Computed values

| formula | space group | theory | ΔE<sub>f</sub> [eV atom⁻¹] | experimental value |
|---|---|---|---|---|
| BiPdTe | P213 | r²SCAN | -0.35 | - |
| LiTaN2 | I41/amd | r²SCAN | -1.28 | - |
| BiRhS | P2<sub>1</sub>3 | r2SCAN+rVV10 | -0.52 | - |
| Ba5Cd4Zn6O15 | Immm | r²SCAN | -1.92 | - |
| CaYNi<sub>4</sub> | F-43m | PBE | -0.31 | - |
| Sr<sub>2</sub>CoMnO<sub>6</sub> | P4/mmm | r2SCAN+U | -2.19 | - |
| Li<sub>2</sub>MgIr | F-43m | r²SCAN | -0.14 | - |
| K3RhBr6 | P21/c | r²SCAN | -1.40 | - |
| TlInBr4Cl2 | C2/m | r2SCAN+rVV10 | -0.94 | - |
| Ba<sub>2</sub>HgO<sub>2</sub>Cl<sub>2</sub> | Cmce | r²SCAN | -2.25 | - |
| Ho<sub>2</sub>MgNi<sub>2</sub> | P4/mbm | r²SCAN | -0.36 | - |
| LaNiGa2 | Cmmm | r²SCAN | -0.67 | - |
| Y<sub>5</sub>Ni<sub>2</sub>Pb | I4/mcm | r²SCAN | -0.41 | - |
| BiCuTeSe | P6<sub>3</sub>mc | r2SCAN+rVV10 | -0.21 | - |
| rock-salt HgO | Fm-3m | PBE | -0.12 | HgO (montroydite, Pnma): formation enthalpy -21.7 kcal/mol (red form) |
| defect chalcopyrite cadmium gallium telluride | I-4 | r2SCAN+rVV10 | -0.44 | - |
| Ho2RuPt | P4/mmm | r²SCAN | -0.91 | - |
| CsThAu4 | P6/mmm | r²SCAN | -0.54 | - |
| TlSnF<sub>7</sub> | P2<sub>1</sub> | r2SCAN+rVV10 | -2.42 | - |
| MgRh6Ge4 | P-6m2 | r²SCAN | -0.57 | - |
| BaSi<sub>2</sub>P<sub>2</sub>ON<sub>6</sub> | Pmn2<sub>1</sub> | r²SCAN | -1.35 | - |
| ThPt<sub>6</sub>B<sub>2</sub> | R-3m | r²SCAN | -0.75 | - |
| Hg<sub>4</sub>SF<sub>6</sub> | P4<sub>2</sub>/nmc | r²SCAN | -1.40 | - |
| Ba<sub>2</sub>ZrSnO<sub>6</sub> | Fm-3m | r²SCAN | -3.06 | - |
| CaAuCl | R-3m | r²SCAN | -1.62 | - |
| Pd<sub>2</sub>Pt<sub>2</sub>SeS<sub>3</sub> | P-4m2 | r2SCAN+rVV10 | -0.44 | - |
| ScRh<sub>6</sub>P<sub>4</sub> | P-6 | r²SCAN | -0.95 | - |
| Ti<sub>2</sub>W<sub>2</sub>C<sub>3</sub> | C2/m | r²SCAN | -0.58 | - |
| HfZrGa3Bi | Cmcm | r²SCAN | -0.48 | - |
| CsCu<sub>2</sub>ScBr<sub>6</sub> | P1 | r2SCAN+rVV10 | -1.33 | - |
| BaScF<sub>5</sub> | C2/m | r²SCAN | -4.21 | - |
| B1 gadolinium mononitride | - | r²SCAN | -1.78 | formation enthalpy -331 kJ/mol (rock salt) |